DFT results

Compound & System & Functional & Remark & Ionic polarization calculated from formal charges [μC/cm2] \\
\hline
perovskite SrZrO$_{3}$ with 2 Na substituting for Sr and 1 O vacancy per 8 formula units & lowest in energy of the configurations tested, no applied stress, space group Pm, referred to pseudocubic axes a ≤ b ≤ c & DFT-LDA & not checked against measurements; the cell is polar, so this may be a frozen ferroelectric's response; includes local shifts around the defects & 7.4 \\